the gas-phase reaction Al(CH3CH(CH2)CH3)F2 → Al(CH3CHCH2)F2 + CH3 was studied in a collision-limit estimate on ωB97M-V//PBE0-D3(BJ) with Lindemann falloff (remark: not checked against measurements), where its upper-limit log10 k (k in s⁻¹) at 300 °C with 100 Pa of N₂ as bath gas equals -11.6.

the gas-phase reaction CH2CHCCH → CHCHCCH + H was studied in a collision-limit estimate on PBE0-D3(BJ) with Lindemann falloff (remark: not checked against measurements), where its upper-limit log10 k (k in s⁻¹) at 300 °C with 100 Pa of N₂ as bath gas equals -24.8.

the gas-phase reaction MoO2F2 → MoO2F + F was studied in a collision-limit estimate on r2SCAN-D4//PBE0-D3(BJ) with Lindemann falloff (remark: not checked against measurements), where its upper-limit log10 k (k in s⁻¹) at 300 °C with 100 Pa of N₂ as bath gas equals -34.3.

the gas-phase reaction SiH3N(C(CH3)(NCH(CH3)2))(CH(CH3)2) → SiH3N(C(CH3)(NCHCH3))(CH(CH3)2) + CH3 was studied in a collision-limit estimate on ωB97M-V//PBE0-D3(BJ) with Lindemann falloff (remark: not checked against measurements), where its upper-limit log10 k (k in s⁻¹) at 300 °C with 100 Pa of N₂ as bath gas equals -9.6.